interstitial H near the interface of Al2SiO5 on GaN(0001), 2.4 Å into the GaN from interface 2, the N face, (000-1), of GaN against Al2SiO5, bonded to 1 Ga + 1 N at charge +1, bonded to 2 Ga at charge -1
functional: DFT (r2SCAN)
remark: one site in one model; a metastable level in HSE06; the same calculation in HSE06 missed its lab check
E(0/-1) − EV, with EV of GaN: 1.34 eV